ordered Ba0.5Sr0.5Al3 [Pmm2] by r²SCAN => formation enthalpy -0.3 eV per atom